Task: estimate the HSE06 ΔSCF result for a Si atom (bonded to 1 H at 1.51 Å, 3 O at 1.66 to 1.76 Å and 1 N at 1.92 Å; bonded to the added H; 2.0 Å into the amorphous SiO2 from the interface at the Si face (0001) of 4H-SiC) at interstitial H (charge -1; 3.1 Å into the amorphous SiO2 from the interface at the Si face (0001) of 4H-SiC) in a stack of nitrided SiO2 on the polar faces of 4H-SiC (remark: atoms' shifts narrowly missed their lab check; one small model of the interface; the frozen core made Si's shifts 12% too large in test molecules; includes this model's interface dipole).
Answer: Si 2p BE shift (reference: mean peak position inside defect-free 4H-SiC) 0.41 eV

Q: What does PBEsol ΔSCF on HSE06 geometries give for a Si atom (bonded to 1 H at 1.50 Å, 2 O at 1.64 Å and 1 Si at 2.28 Å; bonded to the added H; 0.5 Å into the amorphous SiO2 from the interface) at interstitial H (charge 0; spin moment 1 μB; 0.1 Å into the Si from the interface) in a stack of (001)Si/SiO2 structure (model no. 2) (remark: atoms' shifts narrowly missed their lab check; one small model of the interface; the mean of any spin-split line; the frozen core made Si's shifts 12% too large in test molecules; includes this model's interface dipole)?
A: The Si 2p binding energy shift with respect to the average in the interior of defect-free silicon is 1.66 eV.